[r2SCAN meta-GGA] NdAgPb intermetallic (P6_3mc), (10-10) surface plane, terminated by a half-occupied layer of Nd, with AgPb beneath: outer atoms move out from slab middle (Nd) = -0.47 Å
[r2SCAN meta-GGA] antiperovskite Fe3RhN, (111) surface plane, terminated by a half-occupied layer of N, with Fe3Rh beneath: work function = 5.2 eV
[r2SCAN with HSE06 band edges] Al11O15N (P1), N on the O site (NO), site 1a at 0.78 0.74 0.99: transition level above valence band (+1/0) = 0.97 eV, transition level below conduction band (+1/0) = 4.99 eV, transition level above valence band (0/-1) = 1.51 eV, transition level below conduction band (0/-1) = 4.44 eV
[r2SCAN+rVV10] KB5O7(OH)2·H2O (P21/c), (001) surface, ending in H over O (out of B2O), O2H (out of O3H), half a plane of O, O (out of O3H), B, B (out of BO), 2 B and O: outer atoms move out from slab middle (H) = -0.09 Å
[r2SCAN meta-GGA] Mn3Co4Si (manganese cobalt silicide) (I4/mmm), (101) surface plane, terminated by a half-occupied layer of Co, with Si beneath and, on the other side, terminated by a half-occupied layer of Co, with Mn, Co, Mn, Co and Mn beneath: mean surface energy = 2.70 J/m², mean tensile surface stress averaged over directions = -0.2 N/m
[r2SCAN meta-GGA] post-perovskite CaIrO3, Ga at infinite dilution (remark: it replaces Ir): heat of solution at saturation = 0.45 eV, change of volume = -2.5 Å³ per solute atom
[HSE06 hybrid DFT] MgGeN2 (Cm), native N interstitial (N_i): transition level above valence band (+2/+1) = 0.08 eV, transition level below conduction band (+2/+1) = 2.68 eV, transition level above valence band (+1/0) = 0.93 eV, transition level below conduction band (+1/0) = 1.83 eV, transition level above valence band (0/-1) = 1.91 eV, transition level below conduction band (0/-1) = 0.85 eV
[HSE06 hybrid DFT] GaAs (gallium arsenide), vacancy–S complex (VAs–SAs) (remark: S_As–v_As can rearrange into a lower defect): net spin moment (charge +2) = 0 μB
[r2SCAN meta-GGA] TiNbSn intermetallic (Cmcm), (001) surface plane, TiNbSn-terminated, with TiNbSn beneath: tensile surface stress averaged over directions = 2.1 N/m
[r2SCAN meta-GGA] In3AlO6 (R-3), (11-20) surface, ending in half a plane of O over O and 2 In and, on the other side, ending in half a plane of O over In and 2 O: mean surface energy = 1.50 J/m², filled surface states above valence top = 1.50 eV, empty surface states below conduction bottom = 0.58 eV, mean tensile surface stress averaged over directions = 1.2 N/m
[r2SCAN+rVV10] WMoSe4 (P-6m2): nearest neighbours (Mo–Se) = 2.53 Å, nearest neighbours (W–Se) = 2.53 Å
[HSE06 hybrid DFT] PbUO2(SeO3)2 (Pmc2_1), Nb incorporated on the U sublattice (NbU): transition level above valence band (+2/+1) = 0.73 eV, transition level below conduction band (+2/+1) = 2.82 eV, transition level above valence band (+1/-1) = 1.17 eV, transition level below conduction band (+1/-1) = 2.38 eV